Simulation summary

| Compound | Space group | System | Theory | Remark | Result |
|---|---|---|---|---|---|
| C adatom overlayer on Ni(111) | - | surface cell area 0.85 nm² | RPBE//rev-vdW-DF2 | not checked against measurements; the surface itself rearranges; lies above a mixture of thinner and denser layers in rev-vdW-DF2 | mean reaction energy per adsorbate for forming the adlayer from CH<sub>4</sub>(g) and H<sub>2</sub>(g), at 7.1 nm⁻² 2.06 eV |
| H/Si<sub>0.5</sub>Ge<sub>0.5</sub>(100)-(2×1) with two H per dimer, one on each atom | - | C atom (in C4F6; bonded to 2 F and C, and to Ge of the surface) of reacted hexafluorobutadiene (inserted into a surface Ge-Si bond), at a coverage of 0.82/nm² | r2SCAN ΔSCF on r2SCAN+rVV10 geometries | its lab check passed, but had no case like this; one random arrangement of the alloy; other products may be lower | C 1s BE (vs. E<sub>vac</sub> of the adsorbate-free surface, one-point calibration to experiment) 293.46 eV |
| substitutional F at the Co site 3.0 Å below the Co/Si-terminated CoSi(100) surface | - | F does not stay on-site when relaxed | RPBE on rescaled rev-vdW-DF2 geometries | the same calculation in rev-vdW-DF2 missed its lab check on pure metals; the clean slab may be magnetic | substitution energy with F referenced to HF(g) − ½ H<sub>2</sub>(g) and Co to ferromagnetic bulk Co 3.59 eV |
| SiO<sub>2</sub> in a low-density amorphous state | - | one Ar atom, energetically preferred site in one glass model, centered 3.37 Å from the nearest atom of the unperturbed network, closest approach Ar–O at 3.38 Å | r2SCAN+rVV10 | not checked against measurements; the glass is a bond-switching model | E<sub>sol</sub> (vs. free gas, < 0 if bound) -0.21 eV; ΔZPE of dissolution 0.01 eV |
| gas-phase dissociation InCl3(PMe3) → InCl3 + PMe3 | - | - | r2SCAN-D4//ωB97X-D3(BJ) | not checked against measurements | bond dissociation energy at 0 K 1.55 eV |
| the aqueous cleavage of the Si-O bond of Si(OH)3-OSiF3 (a cluster model of SiO2) by water (helped by H3PO4) | - | 3 further explicit waters, etchant at 1 mol/L, associative path | r2SCAN-D4/SMD//B3LYP-D4 | this method missed its lab check; in ωB97M-V/SMD it lies below a neighboring minimum, so is no barrier from that side | free energy of the hydrogen-transfer transition state TS2 with respect to the isolated reactants at 25 °C 42.5 kJ/mol |
| SiO<sub>2</sub>/Si(001) (model 2) | - | Si atom (bonded to 1 O at 1.66 Å and 3 Si at 2.33 to 2.47 Å; 1.4 Å from the defect's centre; 0.3 Å into the amorphous SiO2 from the interface) at an O vacancy (charge 0; 1.4 Å into the amorphous SiO2 from the interface) in a stack | PBEsol ΔSCF on HSE06 geometries | atoms' shifts narrowly missed their lab check; one small model of the interface; the frozen core made Si's shifts 12% too large in test molecules; includes this model's interface dipole | ΔE<sub>B</sub>(Si 2p) referenced to the mean E<sub>B</sub> inside the Si without the defect 1.10 eV; initial-state part of ΔE<sub>B</sub>(Si 2p) w.r.t. the mean E<sub>B</sub> of interior sites in the Si with the defect absent 0.61 eV; final-state component of the Si 2p CLS (vs. defect-free Si interior average) 0.49 eV |
| (0001) surface of β-Si<sub>3</sub>N<sub>4</sub> with 6.0 OH and 6.0 NH groups per square nanometre | - | MoCl5 adsorbed, 1.50 nm² supercell | transition-state theory on HSE06-D3(BJ)//r2SCAN+rVV10 | not checked against measurements; includes a surface proton's move; the slab has a lower form | Arrhenius activation energy of molecular desorption at 250 °C 1.66 eV; log10 of the rate constant for non-dissociative desorption in s⁻¹ at 150 °C -1.9; log10 of the rate constant for non-dissociative desorption in s⁻¹ at 250 °C 1.9; log10 of the rate constant for non-dissociative desorption in s⁻¹ at 350 °C 4.5; log10 of the rate constant for non-dissociative desorption in s⁻¹ at 450 °C 6.3 |
| layered hexagonal AlN alloyed with Ca and Si (8.33% and 8.33% of the cation sublattice, respectively), flat layers imposed | - | Al<sub>40</sub>Ca<sub>4</sub>Si<sub>4</sub>N<sub>48</sub> SQS supercell, one configuration, coherent with wurtzite (0001) at +2% biaxial strain | HSE06 on r2SCAN+rVV10 geometries | not checked against measurements | valence-band maximum (VBM) position vs. that of the WZ film, with energies lined up at the anions 0.74 eV; conduction-band minimum (CBM) position vs. that of the WZ film, with energies lined up at the anions 0.77 eV |
| freestanding (100)-oriented tetragonal HfO<sub>2</sub> (P42/nmc) thin film with a thickness of 8 cation layers | - | Miller indices referred to a 3.6 × 3.6 × 5.2 Å cell, 3 H<sub>2</sub>O adsorbed per 37 Å² surface cell on each side | r2SCAN+rVV10 | not checked against measurements; it may have no barrier to the lower form; only metastable | bond length averaged over cation layer 1 as counted from each of the two surfaces 2.107 angstrom; bond length averaged over cation layer 2 as counted from each of the two surfaces 2.155 angstrom; bond length averaged over cation layer 3 as counted from each of the two surfaces 2.142 angstrom; bond length averaged over cation layer 4 as counted from each of the two surfaces 2.147 angstrom |
| reaction AlH(N(CH3)2)2* → Al(N(CH3)2)2* + H* on Al-terminated γ-TiAl(110) | - | - | RPBE//rev-vdW-DF2 | this method puts whole depositions too far uphill | Δ<sub>r</sub>E for separately adsorbed species -0.31 eV |
| monolayer SnSe in the SnS structure | - | non-polar counterpart constrained to the polar unit cell, with +4% strain applied biaxially | r2SCAN+rVV10 | not checked against measurements | energy referenced to the polar state 198.42 meV per 4-atom cell |
| clean Ru(0001) | - | reaction HfCp(OMe)3 → C8H13HfO3* + H* (by C-H scission; HfCp(OMe)3 = (cyclopentadienyl)trimethoxohafnium) at a full inhibitor layer of acetic acid (bound by AcOH → C2H3O2* + ½ H2; 7.6 per nm²), less one molecule per cell,, 1.57 nm² supercell | r2SCAN+rVV10 | - | reacting C-H distance at the transition state 1.66 angstrom; reacting H-Ru distance at the transition state 1.61 angstrom; reacting C-Ru distance at the transition state 2.29 angstrom |
| clean TiN(100) surface | - | C atom (in C5H2F5O2; bonded to 2 C and O; one of 2 alike) of reacted hexafluoroacetylacetone (enol) (split into C5H2F5O2 (on Ti) and F (on Ti)), at a coverage of 0.86/nm² | r2SCAN+rVV10 | other products may be lower | smallest bond length d(C–C) 1.34 angstrom; max. C-C bond distance 1.43 angstrom; d(C–O) 1.38 angstrom; height relative to the topmost heavy atom of the surface before adsorption 3.1 angstrom |
| the gas-phase dissociative ionization e⁻ + BCl → B⁺ + Cl + 2 e⁻ | - | - | ωB97M-V//ωB97X-D3(BJ) | not checked against measurements | 0 K thermochemical threshold energy 13.59 eV |
| reaction Ir(acac)2* + O* → Ir(acac)* + CH3C(O)2CHC(CH3)O* on Ir(111) | - | acac: acetylacetonate | harmonic transition-state theory on RPBE//rev-vdW-DF2 | the saddle is only one stage's, and another may be higher; a lower path, on which other bonds change too, may exist; a much lower path may exist; DFT didn't follow the whole path | log10 of the forward reaction rate per site in s⁻¹ at unit coverages and 200 °C -14.1; log10 of the forward reaction rate per site in s⁻¹ at unit coverages and 300 °C -9.3; log10 of the forward reaction rate per site in s⁻¹ at unit coverages and 400 °C -5.9; log10 of the backward rate constant in site⁻¹ s⁻¹ at 300 °C and unit coverages -12.2 |
| a rearranged form of amorphous Al2O3 with OH, after replacing 0.9 OH per nm² by Cl | - | 1.11 nm² cell | HSE06//r2SCAN+rVV10 | one patch of a glass that a learned potential made | highest occupied energy level in the top half of the slab with respect to vacuum -7.02 eV; vacuum-referenced CBM projected on the upper half of the slab -1.72 eV |
| cubic Mo (molybdenum) | Im-3m | substrate-free layer, 1.1 nm thick, parallel to the (100) plane, 7 atomic planes, ordered array of 10.1 H adatoms per nm² on the upper surface, at 300 K, current flow in the [011] direction | RPBE on rescaled r2SCAN geometries | not checked against measurements | ballistic conductance per unit width 12.5 G₀/nm; Sharvin conductance per unit cross section G<sub>Sh</sub>/A 0.870 ×10¹⁵ S/m²; per-area ballistic conductance ratio (G/A)/(G/A)_bulk 0.745; conductivity normalised by its bulk value at the same constant τ 0.365 |
| CF<sub>3</sub> on unpassivated, bare Co(0001) | - | intact molecule, surface coverage 1.19 nm^-2 | vdW-DF2 | the same calculation in r2SCAN+rVV10 missed its lab check | adsorption energy E<sub>ads</sub> (negative = exothermic) -1.75 eV |
| CH<sub>3</sub>N(CH)CH<sub>3</sub>* → CH<sub>3</sub>N(C)CH<sub>3</sub>* + H* on Al/Ni-terminated NiAl(110) | - | - | harmonic transition-state theory on RPBE//rev-vdW-DF2 | - | 200 °C forward rate constant, log10(k/s⁻¹) 9.5; 300 °C forward rate constant, log10(k/s⁻¹) 10.4; 400 °C forward rate constant, log10(k/s⁻¹) 11.1; log10 of the backward rate constant in site⁻¹ s⁻¹ at 300 °C and unit coverages 5.7 |
| clean W(110) | - | (cyclopentadienyl)tris(dimethylamido)hafnium adsorbed on a full inhibitor layer of butylamine (bound by BuNH2 → C4H10N* + ½ H2; 6.1 per nm²), less one molecule per cell,, supercell area 1.48 nm², p<sub>gas</sub> = 10 Pa | transition-state theory on r2SCAN+rVV10 | not checked against measurements; with estimated vibrations | log10(equilibrium coverage) of the molecularly adsorbed species at 250 °C, as a fraction of sites and with reactions neglected -9.0 |
| the gas-phase ion-pair formation e⁻ + Rh(C2H4)(CO) → Rh(CO)⁻ + C2H4⁺ + e⁻ | - | - | r2SCAN-D4//ωB97X-D3(BJ) | not checked against measurements | 0 K thermochemical threshold energy 10.38 eV |
| NF<sub>3</sub> on clean β-Ga<sub>2</sub>O<sub>3</sub>(010) | - | coverage 0.73 per nm², reacted: split into NO (with O from the surface, unbound) and 3 × F (on Ga), 3 F-N bonds opened | rev-vdW-DF2//r2SCAN+rVV10 | not checked against measurements; the surface is metastable, as it has a lower form; other products may be lower | reactive adsorption energy from the gas (negative if exothermic) -7.03 eV |
| tetragonal niobium nitride Nb<sub>4</sub>N<sub>3</sub> | I4/mmm | W diffusion by exchange with a vacancy, replacing niobium, with a niobium-site vacancy as its partner | optB86b-vdW on r2SCAN geometries | not checked against measurements; activation energies built on it missed their lab check | in-plane migration barrier, (001) plane 3.64 eV; upper limit on the migration energy for diffusion in all three dimensions 4.63 eV; maximum saddle-point energy of the dopant-moving jumps, with the lowest dopant–vacancy pair as zero 3.64 eV |